{"formula": "Na5Ca3Pd", "sg": "#189", "xc": "r²SCAN", "formation enthalpy [eV/atom]": -0.1}
{"formula": "Cu4TiTeSe3", "sg": "#160", "case": "temperature: 300, bands: hse06, carriers: electrons, doping: 19", "xc": "r2SCAN's bands fitted to HSE06's (with spin-orbit coupling)", "E_g of the adopted band structure in HSE06 with spin-orbit interaction [eV]": 1.80}